Computed values

Compound  Symmetry  Theory  Result
AuCoFe₂N  No. 123  r²SCAN  N quadrupolar coupling magnitude 0.134 MHz
AuPdRhV  No. 99  r²SCAN  Au quadrupolar coupling magnitude 61.6 MHz; highest-frequency Au NQR line 30.8 MHz